Within r²SCAN on HSE06 geometries, Cuᵢ in low quartz (O₂Si) (charge +2, spin 1/2, about C1 symmetry, nucleus: O with 2 Si at 1.65 to 1.67 Å and 1 Cu at 2.23 Å, 2.23 Å from the atom with the most spin) (remark: the sign means little, as η is near 1) is found to have a ¹⁷O CQ of 4.64 MHz.
Within r²SCAN on HSE06 geometries, Ti on Hf's site in monoclinic HfO2 [P21/c] (charge +1, spin 1/2, about C1 symmetry, nucleus: O with 3 Hf at 2.03 to 2.18 Å, 2.76 Å from the atom with the most spin) (remark: the sign means little, as η is near 1) is found to have a ¹⁷O CQ of -1.36 MHz.